zinc-blende-type GaN alloyed with Zn and Ge at cation fractions of 4.17% and 4.17%, respectively, stress-free, one quasi-random Ga44Zn2Ge2N48 cell / PBEsol (remark: not checked against measurements) / energy relative to the wurtzite phase 16.7 meV per formula unit
amorphous In-Ga-Zn oxide (In:Ga:Zn = 4:1:1), hydroxyl's O at interstitial H (charge +1) / r2SCAN with half a core hole (remark: such values missed their lab check; a learned potential made the glass; some sites aren't minima in HSE06; some sites include a lasting rearrangement of the glass) / mean of 30 site-resolved O K-edge NEXAFS onsets (threshold of 0.25 Mb, spectra broadened by 1 eV and calibrated to the experimental peak of ZnO) 533.28 eV / lowest O K-edge XAS onset energy among 30 sites (at a cross section of 0.25 Mb, broadened by 1 eV, aligned to the experimental ZnO peak) 532.54 eV / onset energy E_onset of the O K absorption edge at 0.25 Mb (largest of 30 site values, 1 eV broadening, calibrated against the measured ZnO peak) 534.29 eV / spread (1 s.d.) of the X-ray absorption onset at the oxygen K edge among 30 sites 0.42 eV / O K-edge onset for O bonded to 2 In (σ = 0.25 Mb, 1 eV broadening, calibrated to expt. ZnO peak, avg. of 4 sites) 533.01 eV / O K-edge absorption onset averaged over the 4 sites bonded to 2 In and 1 Ga (0.25 Mb threshold, 1 eV broadening, calibrated to the measured ZnO peak) 533.45 eV
MgZn7Se8 (space group F-43m), substitutional copper impurity at the zinc site, an ordered alloy, on the 4b site with 4 Se neighbours at a mean 2.47 Å / HSE06 (remark: this method missed its lab check on levels) / PL FWHM (300 K, electron capture, initial charge 0) 0.25 eV
fivefold-coordinated site on the α-AlF3 (01-12) surface, ligand transfer F* + BCl3 → Cl* + BFCl2, which hands Cl to a top Al atom (originally bonded to 5 F; already with 2 Cl in place of as many F), 1.92 nm² cell / ωB97M-V//r2SCAN+rVV10 (remark: not checked against measurements; other bonds change too; the ligand ends on another atom) / energy of reaction between the separated reactants and the separated products -0.39 eV